DFT results

formula & symmetry & method & mean free path of electrons at 300 K [nm] \\
\hline
WGaAl4 & P6322 & phonons alone in PBEsol, at 300 K & 27.2 \\